- cobalt platinum silicide Co2PtSi2 [P4/mbm], (100) surface, 6.6 Å thick: LDA mean density of states in a window of roughly ±0.2 eV centred on E_F 0.835 states/eV per atom, spin polarization around the Fermi energy -10.28 %, maximum site-projected spin moment 0.599 μ_B
- scandium titanium tin nitride ScTiSnN [P63mc]: r²SCAN mean density of states in a window of roughly ±0.2 eV centred on E_F 0.469 states/eV per atom